DFT results

Task: estimate the HSE06 result for a (001)-oriented film of Ga₂Ni₂Sr (slab thickness of about 9 Å, indexed in the ordered cell, Ni atoms nearest the surface replaced with Pt).
Answer: work function 3.74 eV

Task: estimate the HSE06 result for a neutral In-on-Na antisite (site 3 of 3) in Na3InCl6 (R3) (30-atom cell).
Answer: average outward displacement of the defect's nearest neighbors 0.233 Å and maximum displacement of a host atom from its unrelaxed position 0.409 Å